First-principles data

Crystal	Space group	Case	Method	Remark	Result
Si	Fd-3m, no. 227	Fe substituting for Si at an undissociated 60° dislocation, Burgers vector 1/2⟨110⟩, line along ⟨110⟩, glide plane (111), core structure: glide set, with a 5/7 ring and its core atoms paired along the line, one defect per 15.4 Å of line	DFT (r2SCAN)	this method missed its lab check	binding energy to the dislocation (positive = attractive) at a Fermi level 0.21 eV above the VBM 1.58 eV; binding energy to the dislocation (positive = attractive) at a Fermi level 0.34 eV above the VBM 1.58 eV
SiC	P63mc, no. 186	Sn_Si at the Si core of the Frank partial bounding an intrinsic stacking fault, 4H polytype, b = 1/4[0001], line direction ⟨11-20⟩, fault plane (0001), lowest-energy core found, one defect every 12.3 Å along the line	HSE06 on r²SCAN geometries	the same calculation in r2SCAN missed its lab check in Si	binding energy to the dislocation (positive = attractive) at a Fermi level 0.59 eV above the VBM 1.93 eV; binding energy to the dislocation (positive = attractive) at a Fermi level 2.27 eV above the VBM 1.36 eV